{"compound": "freestanding (101)-oriented tetragonal HfO2 (P42/nmc) thin film with a thickness of 6 cation layers", "system": "indexed on a 3.6 × 3.6 × 5.2 Å cell, with 2 H2O taken up on each face, doped with 1 La for Hf and 1 interstitial H per 45 Å² cell, dopants in the outermost cation layer at the face with the lower vacuum level before doping", "method": "LDA on r2SCAN+rVV10 geometries", "remark": "not checked against measurements; includes the doped film's leaving its phase", "solution energy (taking up hexagonal La2O3 and H2O and giving off monoclinic HfO2) [eV per La]": -1.846}
{"compound": "free-standing (0001)-cut membrane of corundum-structured Al2O3 (R-3c) comprising 7 cationic layers", "system": "2×2 surface cell of 78 Å² with 1 La on Al sites in the second cation layer from the surface, unterminated, Miller indices referred to a 4.8 × 4.8 × 13.0 Å cell", "method": "r2SCAN+rVV10", "remark": "not checked against measurements", "solution energy (taking up hexagonal La2O3 and giving off corundum) [eV per La]": 3.043, "change on doping in the vacuum-level step (face near the dopants minus far face) [eV]": -1.03}
{"compound": "(10-10)-cut slab of B4 (wurtzite, P63mc) AlN with 6 cationic layers and vacuum on both sides", "system": "bare 3×2 supercell of 92 Å² with 1 La substituting for Al, dopants at mid-film", "method": "one-shot HSE06 on r2SCAN+rVV10 orbitals and geometries", "remark": "not checked against measurements", "solution energy (taking up rock-salt LaN and giving off wurtzite AlN) [eV per La]": 2.955}
{"compound": "freestanding (101)-oriented tetragonal ZrO2 (P42/nmc) thin film with a thickness of 6 cation layers", "system": "bare surfaces, dopants in the second cation plane, 1 La_Zr and 1 F_O per 45 Å² cell, indexing cell 3.6 × 3.6 × 5.2 Å", "method": "r2SCAN+rVV10", "remark": "not checked against measurements", "solution energy (taking up hexagonal La2O3 and HF and giving off monoclinic ZrO2 and H2O) [eV per La]": -1.079, "change on doping in the vacuum-level step (face near the dopants minus far face) [eV]": 0.29}